Computed values

With CHGNet 0.3.0+D3(BJ) (machine-learned potential), we obtain for Zr3Se2S4 (P-1) (+0.5% equibiaxial strain in (001)) an atomic volume of 23.4 Å3/atom. With PET-MAD-S 1.6 (machine-learned potential), we obtain for AuNiPdSn (P3m1) (-2.4% equibiaxial strain in (11-20)) an atomic volume of 17.9 Å3/atom.